amorphous 1:3:2 indium-gallium-zinc oxide, O atom (bonded to 1 In and 3 Zn; to 1 In and 2 Zn without the defect; 2.97 Å from the defect) at interstitial H (charge -1; as a hydroxyl; nearest metals Ga at 2.4 Å, Ga at 2.7 Å, Ga at 2.7 Å, In at 2.7 Å and In at 2.8 Å)
functional: DFT-r2SCAN
remark: such values missed their lab check; a learned potential made the glass; metals trap two of the electrons, and in HSE06 such forms are almost never as stable as charge +1
¹⁷O quadrupolar coupling constant C_Q: -2.52 MHz
asymmetry parameter of the nuclear quadrupole interaction: 0.55

RuO2 (No. 136), sulfur hopping between interstitial positions, highest saddle on the three-dimensional diffusion path, nearest neighbours of S: 3 O, host Ru displaced from lattice positions
functional: DFT-r2SCAN
remark: run without spin, though r2SCAN would give the crystal moments; rough, from a coarse k-mesh
relaxation volume: 16.0 Å3

amorphous In-Zn-O with In:Zn = 2:1, O atom (bonded to 4 In; 2.80 Å from the defect) at an O vacancy with one H 2.7 Å away (charge -1; as H on metal; the missing O was bonded to 3 In and 1 Zn; the metals nearest to the vacant site are In at 1.5 Å, In at 2.1 Å, Zn at 2.2 Å, In at 2.4 Å and In at 3.7 Å)
functional: LAK on r2SCAN geometries
remark: such values missed their lab check; a learned potential made the glass; it may ionize in a larger cell; metals trap two of the electrons, and in HSE06 such forms are almost never as stable as charge +1
¹⁷O quadrupolar coupling constant C_Q: 2.61 MHz

zinc blende AlN with Mg on 25% of the cation sites and Zr on 25% of the cation sites, stress-free, one quasi-random Al24Mg12Zr12N48 cell
functional: DFT-PBEsol
remark: not checked against measurements
energy relative to the wurtzite phase: 38.8 meV per formula unit

initially bare α-quartz SiO2(0001), closed by siloxane bridges, after adsorbing 7.0 HBr per nm², 1.44 nm² cell
functional: HSE06//r2SCAN+rVV10
remark: a rebuilt layer, which a real surface needn't reach
modification-induced vacuum level shift, measured against the potential deep inside the slab: -0.60 eV

cubic Sc2O3 (Ia-3), Zr migration by the interstitial mechanism, path: the lowest for long-range travel, charge +4
functional: DFT-r2SCAN
remark: not checked against measurements
energy barrier to migration with the cell volume changed hydrostatically by -1.5%: 2.827 eV
energy barrier to migration with the cell volume changed hydrostatically by +1.5%: 2.547 eV
migration energy at -2% biaxial strain in the (001) plane for the most favorable orientation: 2.768 eV
migration energy at +2% biaxial strain in the (001) plane for the most favorable orientation: 2.270 eV
migration energy at -1% strain under uniaxial stress along [110], most favorable orientation: 2.695 eV
migration energy at +1% strain under uniaxial stress along [110], most favorable orientation: 2.616 eV

Ti (P63/mmc), close-packed steps (A and B in turn) on the (0001) surface, unreconstructed, one layer high, from the vicinal (0 1 -1 11) surface with terraces 13.8 Å wide, mean of two alternating steps
functional: LDA on rescaled PBEsol geometries
remark: the same calculation in r2SCAN+rVV10 missed its lab check
step formation energy E_step per unit cell along the step: 243 meV
ledge energy per unit length: 84.8 meV/Å

SiO2 on Si0.75Ge0.25(110) strained to Si, O atom (bonded to 2 Si at 1.59 to 1.72 Å with an angle of 133°; 2.3 Å from the defect's centre; 1.2 Å into the amorphous SiO2 from the interface) at interstitial H (charge -1; 0.1 Å into the Si0.75Ge0.25 from the interface) in a stack
functional: PBEsol ΔSCF on HSE06 geometries
remark: atoms' shifts narrowly missed their lab check; one small model of the interface
O 1s BE shift (reference: mean peak position inside the amorphous SiO2, defect absent): -2.16 eV
O 1s core-level shift in the initial-state approximation, relative to the average for atoms inside the amorphous SiO2 in the absence of the defect: -1.07 eV
final-state term in ΔEB(O 1s), taking the interior mean of the defect-free amorphous SiO2 as zero: -1.09 eV

ferroelectric orthorhombic ZrO2, Ba_Zr defect
functional: DFT-r2SCAN
remark: this charge state isn't settled
QTAIM charge of the Ba atom with the defect in the 0 charge state: 1.56 e

CH3CH2I* → CH3CHI* + H* on Ru(0001) precovered with 1.3 dmpd nm⁻², 1.59 nm² cell, dmpd: 2,4-dimethylpentadienyl
functional: optB88-vdW//rev-vdW-DF2
remark: the same calculation in rev-vdW-DF2 missed its lab check on clean surfaces' barriers; any barrier to entering the layer is left out; only an estimate, as no saddle converged; further bonds break past the saddle
saddle-point energy with respect to the gaseous reactant: -0.30 eV

rutile TiO2, nearest-neighbor Al_Ti–Ga_Ti pair, charge -1, spin 1/2, about C1 symmetry, nucleus: Al with 6 O at 1.86 to 1.96 Å, part of the defect, 1.96 Å from the atom with the most spin
functional: DD-PBE0 on HSE06 geometries
remark: this charge is never the stable one; the isotropic part lacks core polarization
isotropic component of the aluminum-27 hyperfine interaction: -17.9 MHz
b(²⁷Al) = (A∥ − A_iso)/2: 0.99 MHz

zinc-blende GaAs (F-43m), Si on As's site next to a vacancy of Ga, net spin 0 μB at charge 0 and 1 μB at charge -1
functional: HISS
remark: it has rearranged away from the named sites; the same atoms are lower as another defect; one charge is never the lowest (negative U); such values missed their lab check
vertical emission energy for radiative capture of an electron by the defect in charge state 0: 0.27 eV
E_opt (vertical), hole photoionization to the valence band from charge 0: 1.45 eV

amorphous In-Ga-Zn oxide (In:Ga:Zn = 3:2:1), In atom (with a share of the trapped electrons; neighbours O at 2.14, 2.19, 2.20 and 2.29 Å; nearest metal Ga at 2.58 Å; 1.57 Å from the defect) at an O vacancy (charge 0; the missing O was bonded to 1 In, 2 Ga and 1 Zn; nearest metals In at 1.6 Å, Ga at 1.6 Å, Ga at 2.7 Å, Zn at 3.1 Å and Ga at 3.2 Å)
functional: HSE06 on r2SCAN geometries
remark: such values missed their lab check, which had only other elements; a learned potential made the glass; the structure isn't a minimum in HSE06
nuclear quadrupole interaction constant C_Q(¹¹⁵In): -173 MHz
asymmetry parameter of the nuclear quadrupole interaction: 0.55

a-ZrO2/a-Al2O3 stack, O atom (bonded to 3 Zr at 1.99 to 2.24 Å; 2.4 Å from the defect's centre; 0.7 Å into the amorphous ZrO2 from the interface) at an O vacancy (charge -1; spin moment 1 μB; 1.9 Å into the amorphous ZrO2 from the interface) in a stack
functional: PBEsol ΔSCF on HSE06 geometries
remark: atoms' shifts narrowly missed their lab check; one small model of the interface
O 1s initial-state shift referenced to the same atom without the defect: 0.11 eV
O 1s ΔBE, final-state part (with defect minus without, same atom): -0.20 eV

zincblende GaP (No. 216), nearest-neighbor N_P–Vac_P pair, charge state -1
functional: DFT-r2SCAN
net atomic charge from Bader analysis for one P atom 3.1 Å from the center of the defect: -0.80 e
q_Bader(P) averaged over 2 atoms 3.3 Å from the defect center: -0.81 e
net atomic charge from Bader analysis for one Ga atom 3.8 Å from the center of the defect: 0.98 e
net atomic charge from Bader analysis for one Ga atom 3.9 Å from the center of the defect: 0.55 e
net atomic charge from Bader analysis for one Ga atom 4.1 Å from the center of the defect: 0.78 e
net atomic charge from Bader analysis for one P atom 4.2 Å from the center of the defect: -0.82 e

amorphous In-Ga-O with In:Ga = 1:5, 24 non-hydroxyl O atoms (those within 4 Å of the defect) at an O vacancy with two H 4.0 and 5.8 Å away (charge +2; as one H on metal and a hydroxyl; the missing O was bonded to 3 Ga; the metals nearest to the vacant site are Ga at 2.1 Å, Ga at 2.2 Å, Ga at 2.6 Å, Ga at 2.8 Å and Ga at 3.0 Å)
functional: DFT-r2SCAN
remark: not checked against measurements; a learned potential made the glass; includes a lasting rearrangement of the glass; without the cell's charged background, about 0.2 eV higher per unit of positive charge
mean initial-state chemical shift in O 1s binding energy with respect to the same sites in the defect-free host: 0.13 eV

CuInP2S6-type monolayer of AgAlP2Se6, P↑, relaxed from a polar initial configuration
functional: r2SCAN+rVV10
remark: not checked against measurements; it has no polar well
valence band maximum relative to the vacuum above (at M): -5.699 eV
E_CBM(Γ) − E_vac (top side): -3.818 eV

quartz-type GeO2, nearest-neighbor Al_Ge–P_Ge pair, charge +1, spin 1/2, about C1 symmetry, nucleus: Ge with 4 O at 1.72 to 1.83 Å, 1.83 Å from the atom with the most spin
functional: DFT-HSE06
remark: HSE06, which gave the structure, may spread the hole too far; the isotropic part lacks core polarization
principal HFCC A(⁷³Ge), smallest in magnitude: 12.6 MHz
intermediate-magnitude principal value of the ⁷³Ge hyperfine tensor: 13.0 MHz
principal ⁷³Ge HFCC of greatest magnitude: 13.9 MHz

TiSi (No. 62), tin diffusion via vacancies, replacing silicon, paired with a silicon vacancy, with b < c < a
functional: DFT-r2SCAN
Bader charge on Sn at the saddle point: -0.91 e
magnetic moment of Sn at the transition state: 0 μ_B
relaxation volume at the saddle point: 15.6 Å3
d_min(Sn-Si) at the TS: 2.54 Å
d_min(Sn-Ti) at the TS: 2.62 Å

HCOOH on the (100) surface of iridium
functional: detailed balance with unit sticking on optB88-vdW//rev-vdW-DF2
remark: the same calculation in rev-vdW-DF2 missed its lab check on binding energies
log10(k_des/s⁻¹) at 200 °C: 7.6
log10(k_des/s⁻¹) at 300 °C: 9.1
log10(k_des/s⁻¹) at 400 °C: 10.1

hexagonal La2O3, nearest-neighbor Hf_La–H_i pair, charge -1, spin 1/2, about Cs symmetry, nucleus: La with 7 O at 2.36 to 2.84 Å, 3.86 Å from the atom with the most spin
functional: r2SCAN on HSE06 geometries
remark: hardly checked against measurements for such a metal; a lower, rearranged state exists; the cell is far too small for this state; the orbital term is left out, and may be large; the isotropic part lacks core polarization
isotropic HFCC for lanthanum-139: -5.88 MHz
¹³⁹La dipolar hyperfine term A_dip (A∥ = A_iso + 2A_dip): 4.66 MHz

corundum (Al2O3), nearest-neighbor C_O–Si_Al pair, charge +2, spin 1/2, about C1 symmetry, nucleus: O with 3 Al at 1.88 to 2.00 Å and 1 Si at 1.92 Å, 2.75 Å from the atom with the most spin
functional: DFT-HSE06
isotropic ¹⁷O HFCC: -10.7 MHz
axial component of the ¹⁷O hyperfine tensor, (A∥ − A_iso)/2: -3.45 MHz
¹⁷O nuclear quadrupole coupling e²Qq/h: 3.10 MHz
nuclear quadrupole coupling asymmetry η: 0.52
Voronoi spin population of the atom: 0.019 electrons
s-projected spin magnetization within the atom's PAW sphere: 0.001 electrons

aqueous SiF3-OSi(OH)3 + F⁻ reaction (Si–O cleavage, SiO2 cluster model), etchant at 1 mol/L, no additional explicit waters, associative path
functional: ωB97M-V/SMD//B3LYP-D4
remark: this method missed its lab check; no saddle was found, so a constrained structure stands in for it; in ωB97M-V/SMD it lies below a neighboring minimum, so is no barrier from that side; with so few waters the separated reactants lie too high, so the etchant seems too reactive
ΔG of TS2 vs. separated reactants (Si–O cleavage, 25 °C): 25.2 kJ/mol

gas-phase reaction In(CH3)2I + HI → In(CH3)I2 + CH4
functional: CCSD(T)//ωB97X-D3(BJ)
remark: the same calculation in ωB97M-V missed its lab check on activation energies; its basis overbinds saddles with such heavy atoms, so the barrier is probably too low
enthalpy of activation at 298 K (singlet pathway, from separated reactants): 28.0 kJ/mol